compound & space group & case & functional & remark & result \\
\hline
BaLa2ZnO5 & No. 140 & gap: HSE06, wavelength: 589, thickness: 500 & r2SCAN with independent particles and HSE06's gap, at long wavelengths & - & static refractive index in the independent-particle approximation 2.03; static birefringence Δn (IPA) 0.016 \\
magnesium metastannate (MgSnO3) & No. 161 & (01-15)-oriented surface & DFT-r2SCAN & may be polar & surface energy σ 1.92 J m⁻² \\
Hf3PdN & Cmcm & - & DFT-r2SCAN & - & volume per atom 16.4 A^3/atom \\
Ti2WIn & No. 123 & - & r2SCAN+rVV10 & - & formation energy per atom -0.23 eV per atom \\